First-principles data

AM05 gives Zn₃AgKS₂O₂ [Cm] (remark: doubtful: it includes the strain energy of another functional's geometry) an energy of mixing from KAgZn3O4 and KAgZn3S4 in the Cm structure of 62.06 meV/atom.